{"compound": "La2AlIrO6", "space_group": "P21/c", "system": "(112) surface", "method": "r2SCAN meta-GGA", "ionization potential [eV]": 4.8}
{"compound": "Sr3AlSb2P", "space_group": "Cmce", "system": "(001) surface", "method": "r2SCAN+rVV10", "ionization potential [eV]": 3.9}